Computed values

reaction Al(CH3CH(CH2)CH3)3* → Al(CH3CH(CH2)CH3)2* + CH3CH(CH2)CH3* on Al-terminated Al3Ta(110); rev-vdW-DF2 (remark: this method missed its lab check); activation energy from the adsorbed reactant: 0.03 eV; apparent activation energy relative to the gas-phase reactant: -1.18 eV
aluminium (space group Fm-3m), H interstitial, in the lowest form on its migration path; DFT (PBEsol) (remark: a rival form or path lies close; this method missed its lab check); Ω_rel: 4.3 Å³
bare W(110), C atom (in C4F3; bonded to F and 2 C, and to W of the surface) of reacted hexafluorobutadiene (split into 3 × F (on W) and C4F3 (on W)), coverage 0.88 per nm²; r2SCAN+rVV10 (remark: other products may be lower); C–F bond length: 1.33 angstrom; shortest C–C bond length: 1.40 angstrom; maximum bond distance r_max(C–C): 1.44 angstrom; distance from adsorbate C to the bonded surface W atom: 2.39 angstrom; perpendicular height above the outermost heavy atom of the adsorbate-free substrate: 2.3 angstrom
NiCl + Cl⁻ channel of DEA to gaseous NiCl2; PBE0-D3(BJ)//ωB97X-D3(BJ) (remark: not checked against measurements); 0 K thermochemical threshold energy: 0.38 eV
gas-phase dissociative ionization e⁻ + ScH(NHMe)2 → ScH(NHMe)⁺ + NHMe + 2 e⁻; ωB97M-V//ωB97X-D3(BJ) (remark: not checked against measurements); 0 K thermochemical threshold energy: 10.01 eV
a-InGaZnO4 (cooling rate 270 K/ps), O atom (bonded to 2 Ga and 2 Zn; to 2 Ga and 1 Zn without the defect; 3.54 Å from the defect) at an O vacancy (charge 0; the missing O was bonded to 2 In, 1 Ga and 1 Zn; nearest metals Zn at 1.8 Å, In at 1.9 Å, In at 2.7 Å, Ga at 3.3 Å and Ga at 3.5 Å); HSE06 on r2SCAN geometries (remark: such values missed their lab check; a learned potential made the glass; includes a lasting rearrangement of the glass); ¹⁷O C_Q: 3.51 MHz
reaction Ir(EtCp)(chd)(g) + 29/2 O2(g) → Ir(s) + 13 CO2(g) + 11/2 H2(g) + 3 H2O(g), chd: 1,3-cyclohexadiene; optB88-vdW//rev-vdW-DF2 (remark: this method missed its lab check, putting depositions too far uphill); reaction energy without zero-point or thermal corrections: -59.02 eV; ΔrG at 200 °C, pi = 1 bar for every gas: -62.99 eV; ΔrG at 300 °C, pi = 1 bar for every gas: -63.69 eV; ΔrG at 400 °C, pi = 1 bar for every gas: -64.41 eV
the reaction SiCl2OC(CH3)(CHC(CH3)(O))* → SiClOC(CH3)(CHC(CH3)(O))* + Cl* on Co/Si-terminated CoSi(100); r2SCAN+rVV10//rev-vdW-DF2 (remark: the same calculation in rev-vdW-DF2 missed its lab check; the slab's lower magnetic state isn't used); activation energy from the adsorbed reactant: 0.38 eV
CNH2(ads) → CNH(ads) + H(ads) on Ni-terminated δ-Ni2Si(100) (axes b < a < c); rev-vdW-DF2; TS N···H distance (bond cleavage): 1.34 angstrom; ν_imag of the transition state (magnitude, slab frozen): 1062 cm^-1; net Bader charge of the adsorbate at the transition state: -0.11 e; ZPE correction to the forward barrier: -0.25 eV
bare TiN(100), reaction RuCp2 → C10H9Ru* + H* (by C-H scission, with the H going to the surface's N; RuCp2 = bis(cyclopentadienyl)ruthenium) at a full inhibitor layer of butylphosphonic acid (bound by BuPO3H2 → PC4H10O3* + ½ H2; 5.6 per nm²), 1.78 nm² cell; rev-vdW-DF2//r2SCAN+rVV10 (remark: not checked against measurements; a surface atom is drawn up, over an unknown barrier; from a constrained structure, not a true saddle); transition-state level, with the zero of energy at the separated reactants: 14.38 eV; transition-state energy difference between the inhibited and uninhibited surfaces (inhibited − uninhibited, each at its best site): 13.96 eV
amorphous gallium zinc oxide (Ga:Zn = 1:2 in atomic ratio) with interstitial hydrogen, mean over 12 sites with 2 Zn around the site; HSE06 hybrid DFT (remark: a learned potential made the glass; not checked against measurements; in r2SCAN it would probably ionise first at some sites; a larger cell would probably lower r2SCAN's barrier at some sites); lowest saddle-point energy relative to the metal-bound H state for a single hop to a hydroxyl, q = -1: 1.30 eV
reaction cyclo[C(CCH2)CCHCHCH]* → cyclo[C(C)CCHCHCH]* + CH2* on Ni/Si-terminated NiSi(111); harmonic transition-state theory on rev-vdW-DF2 (remark: this method missed its lab check on barriers; the surface itself rearranges; the barrier may be too low, as DFT didn't follow the whole path); 300 °C reverse rate constant per site at unit coverages, log10(k/s⁻¹): 1.0
bare MgO(100), surface Mg atom (bonded to 5 O, and to N of the adsorbate; 0.1 Å above the adsorbate-free surface's top heavy atom) beside intact adsorbed HNMe2, coverage 0.71 per nm²; HSE06 ΔSCF on r2SCAN+rVV10 geometries (remark: its calibration, in a metal, may not carry over); BE(Mg 2p3/2) relative to E_vac of the surface prior to adsorption (single-line experimental calibration): 53.56 eV
perovskite-type SrHfO3 with 2 N and 1 vacancy, both on the O sublattice, per 8 formula units, lowest arrangement found, stress-free, space group P1, pseudocubic axes a ≤ b ≤ c; DFT (PBEsol) (remark: not checked against measurements; includes local shifts around the defects); mean Hf polar displacement ⟨ua⟩: 0.008 angstrom; mean polar displacement Δ_Hf along b: 0.004 angstrom; mean polar off-centring of hafnium along the c axis: 0.014 angstrom; ionic polarization calculated from formal charges: 3.7 μC/cm²
loss of one Cl atom from adsorbed MoOCl4 to the Mo(110) surface, leaving MoOCl3* and Cl*, at a C2H5 precoverage of 3.6 per nm², 1.12 nm² cell; rev-vdW-DF2 (remark: the layer rearranges into a higher form than its reference, and a lower one may exist); TS Mo···Cl distance (bond cleavage): 2.90 angstrom; ν_imag of the transition state (magnitude, slab frozen): 40 cm^-1; net Bader charge of the adsorbate at the transition state: -2.32 e; ZPE correction to the forward barrier: -0.01 eV
(111)-oriented CoSi2 with a bare surface ending in the atomic planes Si, Co, Si, Cl atom (in Cl3Ta; bonded to Ta, and to Co and Si of the surface) of reacted TaCl5 (split into Cl3Ta (on Co and Si), Cl (on Si) and Cl (on Co and Si)), coverage 0.91 per nm²; PBEsol ΔSCF on r2SCAN+rVV10 geometries (remark: its lab check passed, but had no case like this; other products may be lower); Cl 2p3/2 XPS peak position on a Fermi-referenced binding-energy scale calibrated with one measured line: 199.45 eV
antiparallel-stacked ZrSe2 bilayer (interlayer sliding, AbC AcB → AbC BaC), under a vertical pressure of 8 GPa, sites lettered from the bottom, anions in capitals; DFT-LDA (remark: not checked against measurements); shear DW energy (FK model): 1.288 eV/nm; γDW (tensile, Frenkel-Kontorova): 2.026 eV/nm; domain wall (DW) width (tensile type, Frenkel-Kontorova estimate): 3.28 nm
an extra Na atom in fluorosilicate glass (SiOF) with 7% F, Fermi level at mid-gap; r2SCAN meta-GGA (remark: not checked against measurements; the glass is a bond-switching model); stable charge state q: 1 e
amorphous In-Zn oxide (In:Zn = 1:2), O atom (bonded to 1 In and 3 Zn; 3.29 Å from the defect) at an O vacancy (charge 0; the missing O was bonded to 3 In and 1 Zn; nearest metals In at 1.2 Å, Zn at 2.1 Å, In at 2.3 Å, In at 3.1 Å and In at 3.2 Å); r2SCAN meta-GGA (remark: not checked against measurements; a learned potential made the glass; the structure isn't a minimum in HSE06; with the core hole its sign may differ); O 1s binding energy shift without final-state effects, relative to the O average in the defect-free film: 0.11 eV; initial-state chemical shift of the O 1s XPS binding energy from the same atom's defect-free value: 0.19 eV
an extra Mg atom in organosilicate glass (SiCOH) with two methyl groups to three Si, charge +1, Fermi level at mid-gap, mean over cells' lowest sites; PBEsol on r2SCAN geometries (remark: not checked against measurements; the glass is a bond-switching model); solution energy with respect to elemental bulk Mg: 1.02 eV; dissolution energy with respect to a free Mg atom: -0.70 eV
CH3NC(CH3)NCH2 adsorbed on the Ru(10-15) surface; optB88-vdW//rev-vdW-DF2 (remark: the same calculation in rev-vdW-DF2 missed its lab check); ΔE_ads (negative for stable adsorption): -3.71 eV; formation energy E_f with respect to gaseous CH4, NH3 and H2: 2.32 eV
surface reaction RuH(PF3)4_ads → RuH(PF3)3_ads + PF3_ads on RuAl(100), Al termination; harmonic transition-state theory on r2SCAN+rVV10//rev-vdW-DF2 (remark: the same calculation in rev-vdW-DF2 missed its lab check on barriers); log10 of the forward rate coefficient in s⁻¹ at 200 °C: 0.6; log10 of the forward rate coefficient in s⁻¹ at 300 °C: 2.7; log10 of the forward rate coefficient in s⁻¹ at 400 °C: 4.3
amorphous SiO2, one H2O molecule, at one cell's lowest site, centred 2.75 Å from the nearest atom of the undisturbed glass, closest contact H to O 1.89 Å, at rest; r2SCAN+rVV10 (remark: a learned potential made the glass); harmonic vibrational frequency of the guest's highest mode with the glass atoms frozen: 3810 cm^-1; 2nd highest guest harmonic frequency in the frozen-host approximation: 3710 cm^-1; 3rd highest harmonic eigenfrequency of the guest with the glass immobilised: 1630 cm^-1; 4th highest harmonic normal-mode frequency of the gas species with the glass network fixed: 440 cm^-1; 5th highest harmonic normal-mode frequency of the gas species with the glass network fixed: 410 cm^-1; 6th highest harmonic normal-mode frequency of the gas species with the glass network fixed: 370 cm^-1
CH adsorbed on the Ni(111) surface; RPBE//rev-vdW-DF2 (remark: the same calculation in rev-vdW-DF2 missed its lab check); formation energy referenced to gas-phase CH4 and H2: 1.43 eV
an interstitial O2 molecule in amorphous In-Ga-Zn oxide (In:Ga:Zn = 2:1:2), at a site beside a void where it rests at charge 0 as a triplet O2 molecule, with O bonded to In at 2.57 Å, and O bonded to no metal, Fermi level at the conduction band minimum, against O2 gas; HISS (remark: a learned potential made the glass; not checked against measurements, and a related check on crystals missed; without dispersion; one site in one model); defect formation energy E^f[X^q] for q = 0: 0.91 eV; defect formation energy E^f[X^q] for q = -1: -0.38 eV; defect formation energy E^f[X^q] for q = -2: -1.17 eV
gas-phase dissociative electron attachment e⁻ + Re(OMe) → Re + OCH3⁻; PBE0-D3(BJ)//ωB97X-D3(BJ) (remark: not checked against measurements); 0 K thermochemical threshold energy: 1.42 eV
4H-carborundum (space group P6_3mc), Br-for-C substitution, 4H polytype, hexagonal (h) C site, charge +3, no free-carrier scattering, averaged over directions; r2SCAN + T-matrix and Boltzmann transport (remark: this method missed its lab check on dopants that give free carriers; the defect's scattering is probably a little low; rough, as it's largely extrapolated to long waves); phonon thermal conductivity at room temperature and a defect density of 1 × 10²¹ cm⁻³: 64.4 W/(m·K)
gaseous SnH3(NHtBu), name: (tert-butylamido)trihydridotin; PBE0-D3(BJ)//ωB97X-D3(BJ) (remark: not checked against measurements); VIE: 8.19 eV; ionization energy (adiabatic): 7.60 eV
Cu (111), bare, reaction [C5HF6O2]* + Ru(EtCp)2 → EtCp* + [C5HF6O2]Ru(EtCp)* (Ru(EtCp)2 = bis(ethylcyclopentadienyl)ruthenium) at a full inhibitor layer of hexafluoroacetylacetone (enol) (bound by Hhfac → C5HO2F6* + ½ H2; 2.7 per nm²), 1.48 nm² cell; rev-vdW-DF2//r2SCAN+rVV10 (remark: not checked against measurements; from a constrained structure, not a true saddle); transition-state level, with the zero of energy at the separated reactants: 3.49 eV; energy barrier with respect to the adsorbed state: 3.93 eV
gas-phase reaction Mo(iPr-amd)3 + NH3 → Mo(NH2)(iPr-amd)2 + HiPr-amd, iPr-amd: N,N'-diisopropylacetamidinato; transition-state theory on ωB97M-V//PBE0-D3(BJ) (remark: not checked against measurements; the saddle lies below the separated products; a ground state's spin is unsure; the barrier from the reactants' complex may be much higher); base-10 logarithm of the per-molecule reaction rate in s⁻¹ at 200 °C and p(co-reactant) = 100 Pa: -3.1; base-10 logarithm of the per-molecule reaction rate in s⁻¹ at 300 °C and p(co-reactant) = 100 Pa: -0.7; base-10 logarithm of the per-molecule reaction rate in s⁻¹ at 400 °C and p(co-reactant) = 100 Pa: -0.3
zinc-blende GaP (space group F-43m), interstitial B, in the lowest form on its migration path; HSE06 hybrid DFT (remark: not checked against measurements); minimum principal component of the elastic dipole tensor, charge state +1, Fermi level at the valence band maximum (positive for expansion): 0.5 eV; middle eigenvalue of the elastic dipole tensor, charge state +1, EF at the valence band maximum (positive for lattice expansion): 8.3 eV; highest principal component of the elastic dipole tensor, P_max (charge state +1, Fermi level at the valence band maximum, positive for expansion of the host): 17.9 eV
clean (110) face of AlAs, reaction Ga (adatom) + Al (top layer) → Ga (top layer) + Al (adatom) (incorporation of an adatom), 1.36 nm² cell; r2SCAN+rVV10 (remark: includes a rearrangement of the surface); average bond length between the Ga adatom and the host atoms: 2.87 angstrom